Calculated properties

PBEsol run on Ca2In2O5 in C2/c finished: longitudinal acoustic velocity (polycrystalline average) = 5.799 km s⁻¹, transverse elastic wave velocity in the polycrystal = 3.023 km s⁻¹, Debye temperature (elastic) = 422.3 K
MACE-MPA-0 (machine-learned potential) run on Ca3Sr in Pm-3m finished: longitudinal acoustic velocity (polycrystalline average) = 3.611 km s⁻¹, transverse elastic wave velocity in the polycrystal = 1.886 km s⁻¹, Debye temperature (elastic) = 176.0 K
PET-OMat-S (machine-learned potential) run on Ta4FeS8 in F-43m finished: longitudinal acoustic velocity (polycrystalline average) = 4.071 km s⁻¹, transverse elastic wave velocity in the polycrystal = 1.860 km s⁻¹, Debye temperature (elastic) = 232.4 K
PBEsol run on open-framework Si (Si24) in Cmcm finished: longitudinal acoustic velocity (polycrystalline average) = 8.152 km s⁻¹, transverse elastic wave velocity in the polycrystal = 4.638 km s⁻¹, Debye temperature (elastic) = 551.2 K; vs measured: Si (Fd-3m): longitudinal speed of sound 9 km/s (anisotropic), transverse speed of sound 5420 m/s (average value); Si (phase not stated): Debye temperature 658 K (1 to 100 K, calorimetric)
GFN1-xTB (tight binding) run on In2Ga2AlN5 in C222 finished: longitudinal acoustic velocity (polycrystalline average) = 5.151 km s⁻¹, transverse elastic wave velocity in the polycrystal = 2.724 km s⁻¹, Debye temperature (elastic) = 373.0 K
optB88-vdW run on CuAu-ordered GaAlAs2 in P-4m2 finished: longitudinal acoustic velocity (polycrystalline average) = 5.226 km s⁻¹, transverse elastic wave velocity in the polycrystal = 3.066 km s⁻¹, Debye temperature (elastic) = 351.7 K
SevenNet-l3i5 (machine-learned potential) run on AuMn in Pm-3m, keeping the VMn lattice finished: longitudinal acoustic velocity (polycrystalline average) = 6.741 km s⁻¹, transverse elastic wave velocity in the polycrystal = 2.751 km s⁻¹, Debye temperature (elastic) = 406.2 K
PET-OMAD-S (machine-learned potential) run on KRbAu2 in Fm-3m finished: longitudinal acoustic velocity (polycrystalline average) = 2.062 km s⁻¹, transverse elastic wave velocity in the polycrystal = 1.124 km s⁻¹, Debye temperature (elastic) = 118.8 K
MACE-MPA-0 (machine-learned potential) run on AlCNi3 in Pm-3m finished: longitudinal acoustic velocity (polycrystalline average) = 6.412 km s⁻¹, transverse elastic wave velocity in the polycrystal = 3.171 km s⁻¹, Debye temperature (elastic) = 481.1 K
PBEsol run on SiGe in P6_3/mmc finished: longitudinal acoustic velocity (polycrystalline average) = 5.048 km s⁻¹, transverse elastic wave velocity in the polycrystal = 2.461 km s⁻¹, Debye temperature (elastic) = 315.2 K
CHGNet 0.3.0 (machine-learned potential) run on LaPb3 in Pm-3m, on the lattice of LaIn3 finished: longitudinal acoustic velocity (polycrystalline average) = 2.838 km s⁻¹, transverse elastic wave velocity in the polycrystal = 0.833 km s⁻¹, Debye temperature (elastic) = 93.65 K
MACE-MPA-0 (machine-learned potential) run on GdPt3 in Pm-3m finished: longitudinal acoustic velocity (polycrystalline average) = 3.982 km s⁻¹, transverse elastic wave velocity in the polycrystal = 2.004 km s⁻¹, Debye temperature (elastic) = 255.3 K